polar Pca2_1 Hf0.5Zr0.5O2(001) slab between the Ti faces of two TiN(111) electrodes shorted together, 8 cation planes thick, ordered alloy, rock-salt TiN strained to fit the film, abrupt single-domain model, polarization counted from cubic fluorite, with Ta in place of the metal of the electrode's first plane at its top interface, polarized away from the top interface, at the interface that the polarization points toward | r2SCAN+rVV10 (remark: not checked against measurements; the film became distorted at an interface; the film reconstructed here) | areal density of O(film)–Ti(electrode) contacts: 22.7 per nm² | smallest interatomic separation between film-side O and electrode-side Ti: 2.08 angstrom | average O(film)–Ti(electrode) bond length: 2.18 angstrom | areal density of Hf(film)–Ti(electrode) contacts: 11.4 per nm² | smallest interatomic separation between film-side Hf and electrode-side Ti: 2.87 angstrom | average Hf(film)–Ti(electrode) bond length: 3.19 angstrom